DFT results

Calculations on Mo₅Ta (P2/m) (uniaxially strained by -1% along [100]) with HSE06 yield a density of states within about 0.2 eV of the Fermi level of 0.403 states/eV per atom, an energy relative to the unstrained cell of 1.677 meV/atom and a uniaxial stress, positive in tension of -2.893 GPa.
Calculations on PtTi₃N (Pmmm) with MS-PBEl yield a density of states within about 0.2 eV of the Fermi level of 0.773 states/eV per atom.
Calculations on NiCoScHf (Amm2) with LDA yield a density of states within about 0.2 eV of the Fermi level of 0.799 states/eV per atom and a mean Fermi velocity of 3.138 10⁵ m/s.
Calculations on RhMnHf₂ (P4/mmm) with r2SCAN+rVV10 yield a density of states within about 0.2 eV of the Fermi level of 0.257 states/eV per atom and a mean Fermi velocity of 4.391 10⁵ m/s.
Calculations on Ni₂RuCa₂ (Immm) with r2SCAN+rVV10 yield a density of states within about 0.2 eV of the Fermi level of 0.811 states/eV per atom.
With rSCAN, we obtain for Ru₂Ti (Cmmm) a density of states within about 0.2 eV of the Fermi level of 1.125 states/eV per atom.
Calculations on Ga₂In₂NSb₃ (Cm) (3 GPa) with HSE06 yield a density of states within about 0.2 eV of the Fermi level of 0.049 states/eV per atom.
With r2SCAN+rVV10, we obtain for LuCoPO (P4/nmm) (+0.75% biaxial strain in the (001) plane) a density of states within about 0.2 eV of the Fermi level of 0.213 states/eV per atom, a spin polarisation near the Fermi level of 33.35 %, a largest spin moment on one atom of 0.559 μB, an energy relative to the unstrained cell of 1.259 meV/atom and a mean in-plane stress, positive in tension of 1.973 GPa.
Calculations on ReGe (P2₁3) (lattice fixed to that of ReSi) with MS1 yield a density of states within about 0.2 eV of the Fermi level of 0.632 states/eV per atom.
With WC, we obtain for ordered Ga₀.₅In₀.₅Se (R3m) a density of states within about 0.2 eV of the Fermi level of 0.096 states/eV per atom.
Calculations on Pt₂ZrS₂Se₄ (P3m1) (applied [112̄0]–[11̄00] shear of +3%) with r2SCAN+D3(BJ) yield a density of states within about 0.2 eV of the Fermi level of 0.103 states/eV per atom, an energy relative to the unstrained cell of 3.486 meV/atom and a shear stress of 1.730 GPa.
Calculations on Sc4P3S (Cmmm) with PBEsol yield a density of states within about 0.2 eV of the Fermi level of 0.213 states/eV per atom, a shear modulus (Hill average) of 72.45 GPa, a Young's modulus (Hill average) of 176.9 GPa, a Poisson's ratio (Hill average) of 0.221, a longitudinal speed of sound in a polycrystal of 7.555 km/s and a transverse speed of sound in a polycrystal of 4.520 km/s.
Calculations on CaMn2As2 (P-3m1) with LDA (remark: not the ground state) yield a density of states within about 0.2 eV of the Fermi level of 1.435 states/eV per atom, a spin polarisation near the Fermi level of -34.47 % and a largest spin moment on one atom of 3.615 μB.
With optB86b-vdW, we obtain for Ir₇Fe (Fm3̄m) (remark: not the ground state) a density of states within about 0.2 eV of the Fermi level of 1.081 states/eV per atom, a spin polarisation near the Fermi level of 27.53 % and a largest spin moment on one atom of 2.738 μB.
With HSE03, we obtain for CuIn (P6₃/mmc) a density of states within about 0.2 eV of the Fermi level of 0.382 states/eV per atom and a mean Fermi velocity of 12.07 10⁵ m/s.
With OFR2, we obtain for YCaS₂ (R3̄m) a density of states within about 0.2 eV of the Fermi level of 0.336 states/eV per atom and a mean Fermi velocity of 6.607 10⁵ m/s.
With SCAN+rVV10, we obtain for CoZn₃N (P4/mmm) a density of states within about 0.2 eV of the Fermi level of 0.255 states/eV per atom, a spin polarisation near the Fermi level of -14.41 % and a largest spin moment on one atom of 0.845 μB.
With r2SCAN+rVV10, we obtain for SnAu₅ (R32) (10 GPa) a density of states within about 0.2 eV of the Fermi level of 0.242 states/eV per atom.
With r2SCAN+rVV10, we obtain for CoAuCu (P3m1) a density of states within about 0.2 eV of the Fermi level of 0.663 states/eV per atom, a mean Fermi velocity of 4.503 10⁵ m/s, a spin polarisation near the Fermi level of -59.27 % and a largest spin moment on one atom of 2.048 μB.
With WC, we obtain for Sc₃GeTe₂ (P3̄m1) a density of states within about 0.2 eV of the Fermi level of 0.423 states/eV per atom.
Calculations on Al₅Pt₄Rh (P4/m) with r²SCAN (remark: doubtful) yield a density of states within about 0.2 eV of the Fermi level of 0.297 states/eV per atom.
Calculations on Zr₃Ta₃CN₂ (P3m1) with HSE12+SOC yield a density of states within about 0.2 eV of the Fermi level of 0.238 states/eV per atom.
With LDA, we obtain for Bi₂HgInAs₂ (Pm) a density of states within about 0.2 eV of the Fermi level of 0.420 states/eV per atom.
With PBEsol, we obtain for PtPd₃Ge₄ (Pm) a density of states within about 0.2 eV of the Fermi level of 0.259 states/eV per atom, a shear modulus (Hill average) of 57.78 GPa, a Young's modulus (Hill average) of 153.6 GPa, a Poisson's ratio (Hill average) of 0.329, a longitudinal speed of sound in a polycrystal of 4.651 km/s and a transverse speed of sound in a polycrystal of 2.346 km/s.